Q: What does PBEsol on r2SCAN geometries give for the recoil ejection of SiH3 from the surface of Si(111), with one H on each top Si atom, then modified (added H: 5.2 per nm²) (center-of-mass impulse on SiH3 along the outward normal, with its Si atom 0.55 Å below the highest atom and 1 Si-Si bond to the substrate, cell area 1.15 nm², T = 0 K) (remark: the same calculation in r2SCAN missed its lab check on differences between elements' cohesive energies)?
A: The frozen-atom removal energy (to take neutral SiH3 far away with every atom frozen) is 3.07 eV.